Computed values

Task: estimate the scattering in proportion to the density of states in r2SCAN with spin-orbit coupling result for BiHgO<sub>2</sub>Br (#15) (temperature: 300, doping: 18).
Answer: n-type Seebeck coefficient S at 10¹⁸ cm⁻³ and 300 K (DOS-proportional scattering) -347 μV/K and thermopower at 300 K for hole doping of 10¹⁸ cm⁻³ (scattering rate ∝ DOS) 579 μV/K